DFT results

## dangling bond on a Si atom back-bonded to three Si, near the interface between SiO₂ and Si-strained Si₀.₇₅Ge₀.₂₅(001), 0.8 Å into the Si0.75Ge0.25 from interface 2, total charge +1, reaction: Si-F → bare Si + F in a nearby bond
HISS results
remark: one path at one site in one model; the products have a lower arrangement; not checked against measurements
reverse activation energy: 1.24 eV